Crystal; Case; Method; Remark; Result
Si vacancy with added 4 H near the interface of SiO2 on the polar faces of 4H-SiC; depth 0.7 Å in the 4H-SiC, SiO2 on Si-face (0001), interface 1; r2SCAN meta-GGA; "one site in one model; not checked against measurements"; binding energy (positive if bound) relative to 4 free H atoms (Fermi level at the CBM of 4H-SiC) 13.67 eV
near-interface Si vacancy with 4 added H in an amorphous SiO2/amorphous InGaZnO4 stack; a-SiO2 side of interface 1, d = 1.8 Å; HSE06 hybrid DFT; "one site in one model; includes a wider rearrangement of the stack; an unsure charge correction; not checked against measurements"; binding energy of 4 H relative to free atoms (positive = bound), with the Fermi level at the conduction band minimum of amorphous InGaZnO4 15.66 eV